DFT results

## Lu2MgS4 in Fd-3m
r2SCAN+U, scaled to measurement results
E_em(Mn²⁺) from r²SCAN+U: 2.48 eV

## GaS2 in P-1
r2SCAN+rVV10, without spin-orbit coupling, at 300 K results
electron density-of-states effective mass: 0.58 m_0
DOS effective mass m_d* for holes: 5.05 m_0

## FeGaAlSe4 in P222, no. 16
r2SCAN meta-GGA results
maximum magnetic moment on an individual atom: 3.32 Bohr magnetons
μ_0M: 0.00 T
min(E_non-FM) − E_FM: -20 meV per magnetic atom

## LaThNiN in Cmcm, no. 63
DFT-LDA results
atomic volume: 18.4 Å³ per atom

## PtGaGe in P3m1
r2SCAN meta-GGA results
heat of formation: -0.47 eV per atom

## MgAlSbTe in Pca21
r2SCAN+rVV10 results
atomic volume: 31.2 Å³ per atom

## K2LaCo4Ge4 in I4/mmm, no. 139
r2SCAN+rVV10 results
atomic volume: 19.9 Å³ per atom

## Y10Rh3Pd27 in I4/m, no. 87
DFT (PBEsol) results
remark: the magnetic order is undecided
total magnetic moment per atom: 0.01 μB/atom

## HfZr4N5 in I4/m, no. 87, dilute solid solution of copper
r2SCAN meta-GGA results
enthalpy of dissolution per Cu atom: 1.06 eV
enthalpy of dissolution per Cu atom at saturation: 1.06 eV
volume change per Cu solute atom: -0.5 Å^3
excess of the dissolution enthalpy at saturation over its element-referenced value: 0.00 eV

## FeIn15P16 in I-43m
r2SCAN+rVV10 results
heat of formation: -0.31 eV per atom

## La3Zn3As3N2(021) slab in P21/m, no. 11
r2SCAN+rVV10 results
E_surf: 0.82 J/m2

## Ba2C3 in C2/m, no. 12
r2SCAN+rVV10 results
elastic shear modulus: 23 GPa
elastic modulus: 62 GPa